DFT results

Q: What does HSE06 (relaxed in HSE06) + transition-state theory with r2SCAN prefactors give for V_O containing one H in amorphous In_2Ga_1Zn_1O_x (per-site values, averaged) (remark: a learned potential made the glass; not checked against measurements)?
A: The log10 hopping rate [s⁻¹], metal-bound H to OH, lowest-E_a hop, charge state +1, 100 °C is -2.4, the log10 hopping rate [s⁻¹], metal-bound H to OH, lowest-E_a hop, charge state +1, 250 °C is 2.0 and the log10 hopping rate [s⁻¹], metal-bound H to OH, lowest-E_a hop, charge state +1, 400 °C is 4.5.

Task: estimate the LAK result for TiRuGe [Ima2] (geometry optimized at the r²SCAN level, axis convention c < a < b).
Answer: ρ₀λ product along a (constant mean free path approximation) 25.0 ×10⁻¹⁶ Ω m², b-axis ρ₀λ figure of merit in the constant-mean-free-path approximation 88.0 ×10⁻¹⁶ Ω m², resistivity–mean free path product for transport along c, constant-λ approximation 60.1 ×10⁻¹⁶ Ω m² and ρλ product (constant mean free path, from the direction-averaged conductivity) 44.2 ×10⁻¹⁶ Ω m²

Task: estimate the transition-state theory on ωB97M-V//r2SCAN+rVV10 result for bis(cyclopentadienyl)dimethylhafnium adsorbed on SiOCH, modeled as methylated amorphous SiO2 with 2.8 Si-CH3 and 1.4 OH per nm² (1.45 nm² supercell, gas pressure 10 Pa) (remark: not checked against measurements; one patch of a glass that a learned potential made; the slab may have a lower form).
Answer: lg θ_eq for molecular adsorption at 250 °C, with no reactions considered -7.1

Q: What does ωB97M-V//ωB97X-D3(BJ) give for the gas-phase dissociative ionization e⁻ + ZrF2(NMe2)2 → ZrF(NMe2)2 + F⁺ + 2 e⁻ (remark: not checked against measurements)?
A: The thermochemical threshold at 0 K is 24.17 eV.

Task: estimate the DFT-PBEsol result for Cu [Fm-3m] (under (001)[110] shear, all other stress components relaxed).
Answer: shear component of the Cauchy stress at an imposed shear strain of 1.4% 1.29 GPa, shear component of the Cauchy stress at an imposed shear strain of 3.5% 3.17 GPa, shear component of the Cauchy stress at an imposed shear strain of 7% 5.94 GPa, shear component of the Cauchy stress at an imposed shear strain of 10.5% 8.06 GPa and shear component of the Cauchy stress at an imposed shear strain of 14% 9.46 GPa

Q: What does r2SCAN+rVV10 give for H2O adsorbed on bare GaSb(110) (coverage 0.63 per nm², intact)?
A: The length of the shortest adsorbate-to-surface O-Ga bond is 2.17 Å and the largest adsorption-induced change in O-H bond length is 0.015 Å.

Q: What does DFT-r2SCAN give for an In atom (neighbours O at 2.08, 2.09, 2.21 and 2.31 Å; H at 1.80 Å; nearest metal Zn at 3.15 Å; 1.8 Å from the defect) at an O vacancy holding one H (charge +1; as H on metal; the missing O was bonded to 2 In and 2 Zn; nearest metals In at 2.2 Å, Zn at 2.3 Å, Zn at 3.2 Å, In at 3.3 Å and Ga at 3.5 Å) in amorphous InGaZnO4 of low density (5.24 g/cm³) (remark: such values missed their lab check, which had only other elements; a learned potential made the glass; includes a lasting rearrangement of the glass)?
A: The ¹¹⁵In NQCC (C_Q) is -317 MHz and the electric field gradient asymmetry parameter is 0.40.

Q: What does DFT-r2SCAN give for Sb_Rh at the (111) intrinsic stacking fault in Rh [Fm-3m] (remark: this method missed its lab check)?
A: The Δγ per 1% of sites (dilute random solution estimate) is -7.6 mJ/m².

Task: estimate the DFT-HSE06 result for interstitial O in amorphous In-Zn oxide (In:Zn = 2:1) (at a site where it rests at charge 0 as a peroxide ion, with O bonded to In at 2.18 Å, In at 2.28 Å, In at 2.38 Å, In at 2.59 Å, and O bonded to In at 2.23 Å, In at 2.33 Å, In at 2.49 Å) (remark: a learned potential made the glass; not checked against measurements, and a related check on crystals missed; a single hole may be bound too weakly; one site in one model; a lower form of another sort isn't counted).
Answer: correlation energy U -0.80 eV

Task: estimate the PBE0-D3(BJ) on r2SCAN+rVV10 geometries result for the reaction Si-H + H2O → Si-OH + H2 of one molecule with one Si-H bond in Si52N56H16 model of Si-rich a-SiN:H with 13% hydrogen content (at one 1.48 Å bond picked as typical, with the attacked Si bonded to 1 H, 2 N and 1 Si, and the leaving H to 1 Si) (remark: barely checked against measurements; the glass is a bond-switching model; probably about 0.2 eV too low, to judge by coupled cluster on molecules).
Answer: E_TS (vs. free gas + empty glass) 1.39 eV and E_act with respect to the molecule's most favorable state next to the bond 1.53 eV

Task: estimate the DFT-r2SCAN result for diffusion of the Mo self-interstitial along the (211) twin boundary in C11b MoSi2 (remark: not checked against measurements; the defect's lowest form includes an antisite, and might come apart).
Answer: defect formation energy at the boundary minus that of the same defect in bulk MoSi2 -5.20 eV

Q: What does HSE06 on r2SCAN+rVV10 geometries give for antipolar orthorhombic Pbca ZrO2 with a calcium cation fraction of 3.12% and a compensating oxygen-vacancy concentration of 1.56% of O sites (epitaxial constraint: polar phase (111), biaxial strain -1%, orientation of lowest energy for this phase, 1 SQS, Zr31CaO63) (remark: not checked against measurements)?
A: The calculated band gap (counting any defect levels) is 5.2 eV.

Task: estimate the PBE0-D3(BJ)/SMD//B3LYP-D4 result for attack by H2O2, with retention of its O–O bond, that ruptures the V–O bond of a VO(OH)2-OVO(OH)2 cluster representing V2O5 in aqueous medium (1 M etchant, 3 more waters treated explicitly, bond from the metal to the incoming group forms first) (remark: this method missed its lab check; the change with temperature is unreliable; the metal has fewer neighbors than in many solids, so may react far more easily than its film; the metal may hold too few waters; ωB97M-V's barriers on metals are below measured ones; forms with a further bridge, which can be much lower, were left out).
Answer: log10(k_Eyring/s⁻¹) per bond at 80 °C with 1 mol/L etchant 3.3

Q: What does r2SCAN with HSE06 band edges give for H_O in zircon-type ZrSiO4 (remark: the carriers may be the host's own; the host's gap may be too narrow; the carriers probably lie mostly on the host's atoms; this method missed its lab check)?
A: The (+/−) transition level above the valence band is 5.36 eV and the (+/−) transition level below the conduction band is 1.09 eV.

Q: What does DD-r2SCAN give for Ge_Al in α-Al2O3 [R-3c] (most stable configuration of each charge state) (remark: not checked against measurements)?
A: The (+/−) transition level above the valence band is 7.07 eV, the dε(+1/-1)/dP, referenced to the VBM is 33 meV/GPa and the rate of change with pressure of E_C − E_T for the (+1/-1) level is 17 meV/GPa.

Q: What does rev-vdW-DF2//r2SCAN+rVV10 give for HCOOH adsorbed on amorphous Si3N4 film surface with NH2 and NH site densities of 4.3 and 4.3 nm⁻², respectively (simulation cell cross-section 1.16 nm²) (remark: not checked against measurements; one patch of a glass that a learned potential made; the slab has a lower form)?
A: The E_ads of the molecule (negative = bound) is -0.95 eV.

Task: estimate the ωB97X-D3(BJ) result for gaseous IrO2(OH)⁻ (doublet, anion of: hydroxodioxoiridium).
Answer: shortest Ir–O bond length (central atom to ligand) 1.732 Å, center-to-ligand d_max(Ir–O) 1.926 Å, minimum bond angle θ(O–Ir–O) 117 degrees and largest O–Ir–O bond angle 126 degrees

Q: What does r2SCAN+rVV10//rev-vdW-DF2 give for the elementary step CH3CHC* → CH2CHC* + H* over the silicon-terminated (021) facet of C49-phase TiSi2 (axis convention a < c < b) (remark: not checked against measurements)?
A: The surface reaction energy ΔE, each adsorbate in its own cell is -0.20 eV.

Task: estimate the PBEsol on r2SCAN geometries result for an In atom dissolved interstitially in amorphous TiN (starting positions at the largest voids, after relaxation, mean over sites) (remark: not checked against measurements; a learned potential made the glass; the glass settled further at some sites).
Answer: solution energy referenced to bulk In 1.03 eV

Task: estimate the HSE06 on r2SCAN+rVV10 geometries result for a freestanding (110)-oriented monoclinic HfO2 (P21/c) thin film with a thickness of 8 cation layers (with 1 NH in place of 1 O per face in a 38 Å² surface unit cell) (remark: not checked against measurements; sensitive to the arrangement of H).
Answer: absolute vacuum-level difference between the two surfaces 0.00 eV and change in ionization potential relative to the bare film (from the bulk VBM, averaged over both surfaces) -0.29 eV

Q: What does DFT-HSE06 give for Al0.67Sc0.33N (wurtzite), Y content 16.7% of cation sites (unstressed single-domain crystal, disorder represented by a single Al24Sc16Y8N48 quasirandom cell) (remark: not checked against measurements)?
A: The e33 is 2.96 C/m2, the e31 is -0.81 C/m2, the e15 is -0.22 C/m2 and the effective thin-film piezoelectric coefficient e31,f is -3.14 C/m2.

Task: estimate the DFT-r2SCAN result for P_O in bixbyite In2O3 (most stable configuration of each charge state) (remark: not checked against measurements).
Answer: lowest principal value of the defect elastic dipole, q = +1, Fermi energy at the valence-band maximum (expansion positive) 8.7 eV, intermediate principal component of the defect elastic dipole in charge state +1, Fermi energy at the valence-band maximum, positive for a defect that expands the host 14.7 eV and highest elastic dipole principal value for the defect with charge +1, Fermi level at the top of the valence band (expansion positive) 27.5 eV

Task: estimate the ωB97X-D3(BJ) result for gaseous CrO2Cl(NH2)⁻ (doublet, anion of: amidochlorodioxochromium).
Answer: chromium–oxygen distance (centre to ligand) 1.579 Å, distance between the chromium and chlorine atoms 2.255 Å, distance between the chromium and nitrogen atoms 1.895 Å, bond angle ∠(Cl–Cr–N) 97 degrees, smallest Cl–Cr–O bond angle 110 degrees and largest angle subtended at Cr by Cl and O 113 degrees

Task: estimate the DD-RSH-CAM result for Mo_i in ferroelectric LiNbO3 [R3c].
Answer: distance between Mo and its nearest neighbor O in the +2 charge state 2.05 Å, distance between Mo and its nearest neighbor O in the +1 charge state 2.05 Å and distance between Mo and its nearest neighbor O in the 0 charge state 2.09 Å